first TS of the aqueous Si(OSiH3)F2-OSiH3 + H2SO4 reaction (Si-O bond breaking, cluster model of SiO2), 3 further explicit waters, etchant at 1 mol/L, its parts already together, associative path; at this point: Si-O forms; ωB97M-V/SMD//B3LYP-D4; WBI(Si–O_leaving) 0.72; IAO partial charge of the central Si 2.00 e; IAO charge on the leaving O -1.01 e; Si-O WBO (bond being formed) 0.23
first intermediate in the aqueous cleavage of the Si-O bond of Si(OH)2F-OSiH3 (a cluster model of SiO2) by H2O2 (keeping its O-O bond), 3 further explicit waters, etchant at 1 mol/L, associative path; at this point: adduct; ωB97M-V/SMD//B3LYP-D4; WBI(Si–O_leaving) 0.67; IAO partial charge of the central Si 1.91 e; IAO charge on the leaving O -1.02 e
second intermediate in the aqueous cleavage of the Si-O bond of SiF2-O in the ring SiF2O(SiH2O)3 (a cluster model of SiO2) by HF with H3O⁺, 3 further explicit waters, etchant at 1 mol/L, its parts already together, associative path; at this point: adduct; ωB97M-V/SMD//B3LYP-D4; WBI(Si–O_leaving) 0.72; IAO partial charge of the central Si 2.03 e; IAO charge on the leaving O -1.02 e
aqueous Si(OCH3)2(CH2OC(O)(CH2CH2CH3))-OCH3, before any attack on the bond shown by the dash; ωB97M-V/SMD//B3LYP-D4; WBI(Si–O_leaving) 0.76; IAO partial charge of the central Si 1.82 e; IAO charge on the leaving O -0.76 e; HOMO level -10.258 eV; lowest unoccupied MO energy (orbital may be spatially diffuse) 0.985 eV
the second intermediate in the aqueous cleavage of the Si-O bond of Si(OSiH3)2(OH)-OSiH3 (a cluster model of SiO2) by H3PO4 with H3O⁺, 3 further explicit waters, etchant at 1 mol/L, its parts already together, associative path; at this point: adduct; ωB97M-V/SMD//B3LYP-D4; WBI(Si–O_leaving) 0.71; IAO partial charge of the central Si 1.88 e; IAO charge on the leaving O -1.01 e
third intermediate in the aqueous cleavage of the Si-O bond of Si(OSiH3)F2-OSiH3 (a cluster model of SiO2) by HF, 4 further explicit waters, etchant at 1 mol/L, associative path; at this point: adduct; ωB97M-V/SMD//B3LYP-D4; WBI(Si–O_leaving) 0.38; IAO partial charge of the central Si 1.96 e; IAO charge on the leaving O -0.82 e
transition state 1 of the Si(OSiH3)2(OH)-OH + HF2⁻ reaction in water (Si–O scission, cluster model of SiO2), 3 further explicit waters, etchant at 1 mol/L, associative path; at this point: Si-F forms; ωB97M-V/SMD//B3LYP-D4; WBI(Si–O_leaving) 0.71; IAO partial charge of the central Si 1.90 e; IAO charge on the leaving O -0.88 e; Si-F WBO (bond being formed) 0.20
intermediate in the aqueous cleavage of the Si-O bond of SiH3-OSiH3 (a cluster model of hydrogen silsesquioxane) by F⁻, 3 further explicit waters, etchant at 1 mol/L, associative path; at this point: adduct; ωB97M-V/SMD//B3LYP-D4; WBI(Si–O_leaving) 0.48; IAO partial charge of the central Si 1.04 e; IAO charge on the leaving O -1.03 e; new-bond Si–F Wiberg index 0.38
second intermediate in the aqueous cleavage of the Si-O bond of Si(OH)3-OPO(OH)2 (a cluster model of phosphosilicate glass) by HF with H3O⁺, 3 further explicit waters, etchant at 1 mol/L, its parts already together, associative path; at this point: adduct; ωB97M-V/SMD//B3LYP-D4; WBI(Si–O_leaving) 0.49; IAO partial charge of the central Si 1.94 e; IAO charge on the leaving O -0.99 e; new-bond Si–F Wiberg index 0.52
first transition state in the aqueous cleavage of the Si-O bond of Si(CH3)(OH)2-OSiH3 (a cluster model of a low-k organosilicate) by HF2⁻ with NH4⁺, 3 further explicit waters, etchant at 1 mol/L, its parts already together, associative path; at this point: Si-F forms; ωB97M-V/SMD//B3LYP-D4; WBI(Si–O_leaving) 0.62; IAO partial charge of the central Si 1.80 e; IAO charge on the leaving O -1.01 e; Si-F WBO (bond being formed) 0.21
second transition state in the aqueous cleavage of the Si-O bond of Si(OSi(OH)3)F2-OSi(OH)3 (a cluster model of SiO2) by water, 3 further explicit waters, in pure water, associative path; at this point: H transfer; ωB97M-V/SMD//B3LYP-D4; WBI(Si–O_leaving) 0.68; IAO partial charge of the central Si 1.98 e; IAO charge on the leaving O -1.03 e
first transition state in the aqueous cleavage of the Si-O bond of SiF3-OPO(OH)2 (a cluster model of phosphosilicate glass) by HF, 3 further explicit waters, etchant at 1 mol/L, associative path; at this point: Si-F forms and H transfer; ωB97M-V/SMD//B3LYP-D4; WBI(Si–O_leaving) 0.71; IAO partial charge of the central Si 2.11 e; IAO charge on the leaving O -0.98 e; Si-F WBO (bond being formed) 0.18
first intermediate in the aqueous cleavage of the Si-O bond of SiF3-OSi(OH)3 (a cluster model of SiO2) by acid hydrolysis with H3O⁺, 3 further explicit waters, etchant at 1 mol/L, associative path; at this point: adduct; ωB97M-V/SMD//B3LYP-D4; WBI(Si–O_leaving) 0.70; IAO partial charge of the central Si 2.06 e; IAO charge on the leaving O -1.02 e
first reaction intermediate formed when NH3 breaks the Si-O bond of Si(OSiH3)2F-OSiH3 (a model cluster for SiO2) in water, 3 further explicit waters, etchant at 1 mol/L, associative path; at this point: adduct; ωB97M-V/SMD//B3LYP-D4; WBI(Si–O_leaving) 0.70; IAO partial charge of the central Si 1.89 e; IAO charge on the leaving O -1.02 e; new-bond Si–N Wiberg index 0.46
the second transition state in the aqueous cleavage of the Si-O bond of Si(OH)3-OH by water (helped by H3PO4), 3 further explicit waters, etchant at 1 mol/L, associative path; at this point: H transfer; ωB97M-V/SMD//B3LYP-D4; WBI(Si–O_leaving) 0.39; IAO partial charge of the central Si 1.89 e; IAO charge on the leaving O -0.70 e
third transition state in the aqueous cleavage of the Si-O bond of Si(OH)3-OAl(OH)3⁻ (a cluster model of a silicate of Al) by HF with H3O⁺, 3 further explicit waters, etchant at 1 mol/L, its parts already together, associative path; at this point: H transfer; ωB97M-V/SMD//B3LYP-D4; WBI(Si–O_leaving) 0.64; IAO partial charge of the central Si 1.92 e; IAO charge on the leaving O -0.97 e
second transition state in the aqueous cleavage of the Si-O bond of Si(NH2)2(OH)-OSiH3 (a cluster model of silicon oxynitride) by H3PO4, 3 further explicit waters, etchant at 1 mol/L, associative path; at this point: 2 H transfers; ωB97M-V/SMD//B3LYP-D4; WBI(Si–O_leaving) 0.68; IAO partial charge of the central Si 1.82 e; IAO charge on the leaving O -1.02 e
second TS in the Si-O bond-breaking reaction of the SiO2 model cluster SiF3-OSiH3 with H2PO4⁻(aq), 3 further explicit waters, etchant at 1 mol/L, associative path; at this point: Si-O forms; ωB97M-V/SMD//B3LYP-D4; WBI(Si–O_leaving) 0.68; IAO partial charge of the central Si 1.98 e; IAO charge on the leaving O -1.03 e; Si-O WBO (bond being formed) 0.07
third intermediate in the aqueous cleavage of the Si-O bond of Si(OH)F2-OSiH3 (a cluster model of SiO2) by F⁻ with NH4⁺, 3 further explicit waters, etchant at 1 mol/L, its parts already together, associative path; at this point: adduct; ωB97M-V/SMD//B3LYP-D4; WBI(Si–O_leaving) 0.31; IAO partial charge of the central Si 1.94 e; IAO charge on the leaving O -0.84 e
second intermediate in the aqueous cleavage of the Si-O bond of Si(OSiH3)2(NH2)-OSiH3 (a cluster model of silicon oxynitride) by H3PO4, 3 further explicit waters, etchant at 1 mol/L, associative path; at this point: adduct; ωB97M-V/SMD//B3LYP-D4; WBI(Si–O_leaving) 0.59; IAO partial charge of the central Si 1.79 e; IAO charge on the leaving O -1.02 e
second intermediate in the aqueous cleavage of the Si-O bond of Si(OSiH3)(OH)F-OSiH3 (a cluster model of SiO2) by acid hydrolysis with H3O⁺, 3 further explicit waters, etchant at 1 mol/L, associative path; at this point: adduct; ωB97M-V/SMD//B3LYP-D4; WBI(Si–O_leaving) 0.35; IAO partial charge of the central Si 1.94 e; IAO charge on the leaving O -0.83 e
the third transition state in the aqueous cleavage of the Si-O bond of Si(OH)F2-OSiH3 (a cluster model of SiO2) by HF with H3PO4, 3 further explicit waters, etchant at 1 mol/L, its parts already together, associative path; at this point: Si-O breaks; ωB97M-V/SMD//B3LYP-D4; WBI(Si–O_leaving) 0.23; IAO partial charge of the central Si 2.06 e; IAO charge on the leaving O -0.86 e
intermediate in the aqueous cleavage of the Si-O bond of Si(OH)2F-OSi(OH)3 (a cluster model of SiO2) by OH⁻ with N(CH3)4⁺, 3 further explicit waters, etchant at 1 mol/L, its parts already together, associative path; at this point: adduct; ωB97M-V/SMD//B3LYP-D4; WBI(Si–O_leaving) 0.54; IAO partial charge of the central Si 1.90 e; IAO charge on the leaving O -1.03 e
second intermediate in the aqueous cleavage of the Si-O bond of SiF3-OSi(OSiH3)3 (a cluster model of SiO2) by water, 3 further explicit waters, in pure water, associative path; at this point: adduct; ωB97M-V/SMD//B3LYP-D4; WBI(Si–O_leaving) 0.66; IAO partial charge of the central Si 2.00 e; IAO charge on the leaving O -1.02 e
aqueous Si(CH3)3-OSi(CH3)2(OSi(CH3)3), before any attack on the bond shown by the dash; ωB97M-V/SMD//B3LYP-D4; WBI(Si–O_leaving) 0.72; IAO partial charge of the central Si 1.59 e; IAO charge on the leaving O -1.00 e; HOMO level -9.919 eV; lowest unoccupied MO energy (orbital may be spatially diffuse) 0.981 eV
the first intermediate in the aqueous cleavage of the Si-O bond of Si(OH)2-O in the ring Si(OH)2O(SiH2O)4 (a cluster model of SiO2) by H3PO4, 3 further explicit waters, etchant at 1 mol/L, associative path; at this point: adduct; ωB97M-V/SMD//B3LYP-D4; WBI(Si–O_leaving) 0.58; IAO partial charge of the central Si 1.87 e; IAO charge on the leaving O -1.03 e
second intermediate in the aqueous cleavage of the Si-O bond of Si(OSiH3)3-OH (a cluster model of SiO2) by NH2OH (by its O), 3 further explicit waters, etchant at 1 mol/L, associative path; at this point: adduct; ωB97M-V/SMD//B3LYP-D4; WBI(Si–O_leaving) 0.42; IAO partial charge of the central Si 1.86 e; IAO charge on the leaving O -0.73 e
the third transition state in the aqueous cleavage of the Si-O bond of SiF3-OSiH3 (a cluster model of SiO2) by F⁻, 3 further explicit waters, etchant at 1 mol/L, associative path; at this point: 3 H transfers; ωB97M-V/SMD//B3LYP-D4; WBI(Si–O_leaving) 0.48; IAO partial charge of the central Si 1.96 e; IAO charge on the leaving O -0.99 e
third TS of the aqueous Si(OH)3-OSiH3 + HF reaction (Si-O bond-breaking pathway, cluster model of SiO2), 6 further explicit waters, etchant at 1 mol/L, associative path; at this point: Si-O breaks; ωB97M-V/SMD//B3LYP-D4; WBI(Si–O_leaving) 0.23; IAO partial charge of the central Si 1.94 e; IAO charge on the leaving O -0.86 e
third TS of the aqueous Si(OSiH3)F2-OSiH3 + HF reaction (Si-O bond-breaking pathway, cluster model of SiO2), 6 further explicit waters, etchant at 1 mol/L, associative path; at this point: H transfer; ωB97M-V/SMD//B3LYP-D4; WBI(Si–O_leaving) 0.48; IAO partial charge of the central Si 1.93 e; IAO charge on the leaving O -0.94 e
the second intermediate in the aqueous cleavage of the Si-O bond of Si(OH)3-OB(OH)2 (a cluster model of borosilicate glass) by water (helped by H3PO4), 3 further explicit waters, etchant at 1 mol/L, associative path; at this point: adduct; ωB97M-V/SMD//B3LYP-D4; WBI(Si–O_leaving) 0.47; IAO partial charge of the central Si 1.88 e; IAO charge on the leaving O -0.83 e
the first intermediate in the aqueous cleavage of the Si-O bond of Si(OH)2F-OSi(OH)3 (a cluster model of SiO2) by HF, 3 further explicit waters, etchant at 1 mol/L, associative path; at this point: adduct; ωB97M-V/SMD//B3LYP-D4; WBI(Si–O_leaving) 0.65; IAO partial charge of the central Si 1.95 e; IAO charge on the leaving O -1.02 e